Calculated properties

crystal; symmetry; system; method; remark; result
AlHF* → AlH* + F* on Al/Rh-terminated RhAl(110); -; -; rev-vdW-DF2; -; "Al-F distance in the transition state (breaking bond) 2.59 Å; magnitude of the transition state's imaginary frequency (rigid slab) 126 cm-1; net Bader charge on the adsorbate in the transition state 0.14 e; zero-point correction to the forward barrier -0.01 eV"
breakdown of RhCl(CO)₂* into RhCl(CO)* and CO* on an Rh(111) surface carrying a preadsorbed O layer of 6.0 atoms per nm²; -; surface cell area 1.01 nm²; optB88-vdW//rev-vdW-DF2; "the same calculation in rev-vdW-DF2 missed its lab check on clean surfaces' barriers; the barrier may be too high, as the path starts above the reactants' lowest state"; "activation barrier from the adsorbed reactant 0.45 eV; energy of the transition state relative to the gas-phase reactant -2.17 eV; energy of the transition state less that on the clean surface, both relative to the gas 1.09 eV"
gas-phase dissociative electron attachment e⁻ + ZrCp2Me2 → ZrCpMe2 + Cp⁻; -; -; ωB97M-V//ωB97X-D3(BJ); not checked against measurements; thermochemical threshold energy at 0 K 2.57 eV
bare Co(0001); -; "surface Co atom (bonded to 9 Co, and to C and N of the adsorbate; level with the adsorbate-free surface's top heavy atom) beside the adsorbed product of the step aniline → NHPh* + H* (aniline dissociates at a bond to H), coverage 1.19 per nm²"; PBEsol ΔSCF on r²SCAN+rVV10 geometries; "its lab check passed, but had no case like this; its calibration, in a metal, may not carry over; the product may have lower forms; about the mean of a spin-split line"; core-level Co 2p3/2 binding energy (from the Fermi level, calibrated to one measured line) 778.17 eV
Mo-for-Ta substitution in amorphous TaC; -; site-averaged; RPBE on r²SCAN geometries; "not checked against measurements; a learned potential made the glass; sites were chosen for an easy hop of the host's atom"; "binding energy to a neighbouring Ta vacancy (positive if they attract) -0.15 eV; barrier to hop into a neighbouring Ta vacancy 1.37 eV; activation energy of the vacancy hop relative to Ta's own (barrier difference less binding) 0.14 eV"
the gas-phase reaction CH2CCHC(CH2)OH → CH2CCHCCH + H2O; -; -; transition-state theory on r²SCAN-D4//PBE0-D3(BJ) with Lindemann falloff; the same calculation in ωB97M-V missed its lab check on main-group rates; log10 of the rate constant in s⁻¹ (300 °C, in 100 Pa of N2) -12.2
stepped 4H-SiC(0001) surface with bilayer steps, H-terminated except at the reaction site; -; reaction SiH2(g) + CH3* → CH2(SiH3)* (insertion in a surface bond) at a surface C atom at a step's edge, H* on an C next to the site, 2.62 nm² cell; ωB97M-V//r²SCAN+rVV10; not checked against measurements; "activation barrier (from the adsorbed state) 1.38 eV; reverse barrier 3.00 eV"
carbon; #227; under equibiaxial tensile strain in the (111) plane, relaxed along the normal; r²SCAN; on a k-mesh that may miss the band edges; "calculated band gap (at 22% biaxial strain) 0.94 eV; calculated band gap (at 24% biaxial strain) 0.48 eV; calculated band gap (at 26% biaxial strain) 0.06 eV"